Calculated properties

| crystal | space group | theory | result |
|---|---|---|---|
| Y8Ir | P-62m | r2SCAN | total spin mag. moment incl. SO coupling 1.71 μB per formula unit |
| Ac$_6$MnSi$_2$S$_{14}$ | P3, #143 | r2SCAN+rVV10 shifted to the HSE06 gap | ordinary refractive index at 589 nm 2.45; refractive index for 589 nm light polarised parallel to the c-axis 2.44 |
| Na2Cr2SbS6 | C2/m | r2SCAN | E$_{hull}$ 1 meV/atom; cohesion energy 3.67 eV/atom; D$_{calc}$ 3.40 g cm⁻³; formation energy with SOC -0.992 eV/atom |
| TlSr2Cu2AmO7 | Pmm2 | r2SCAN | shortest Cu–O distance 1.92 Å; shortest Tl–O distance 2.10 Å; shortest Am–O distance 2.44 Å; shortest Sr–O distance 2.50 Å |
| VNi$_2$P$_3$ | Pmc2$_1$, #26 | r2SCAN | bulk modulus K 175 GPa |
| Ba3InGaGe2 | Imm2 | r2SCAN | volume 33.0 Å^3/atom |
| Ba$_3$Au$_2$In$_9$ | Immm, #71 | r2SCAN | CIE L* 83; CIELAB a* (+ red, − green) 0.00; b* (CIELAB color) 0.00; C* 0.00 |
| Ru$_5$PdGa$_6$ | Immm, #71 | r2SCAN | intraband plasma frequency 5.00 eV; rms Fermi velocity ⟨v_F²⟩^(1/2) 5.61 ×10⁵ m/s; figure of merit ρ$_{0λ}$ 12.0 ×10⁻¹⁶ Ω m²; smallest principal plasma frequency 4.51 eV; ω$_p$,max 5.55 eV; ρλ product along the best axis 10.3 ×10⁻¹⁶ Ω m² |
| YMgScS$_4$ | Imma, #74 | HSE06 | calculated direct band gap 2.68 eV; calculated band gap with SOC 2.66 eV |
| Tl$_3$Ce$_3$HfS$_8$ | R$\bar{3}$m, #166 | r2SCAN+rVV10 | conduction-band effective mass 0.80 mₑ |
| MnScInS3 | Cmcm | HSE06 | calculated direct band gap 2.02 eV |
| YbMg2Bi2 | P-3m1 | r2SCAN+rVV10 | C$_{11}$ 80.1 GPa; C$_{12}$ 28.6 GPa; C$_{13}$ 22.8 GPa; C$_{33}$ 71.3 GPa; C$_{44}$ 30.7 GPa; C$_{14}$ 5.3 GPa |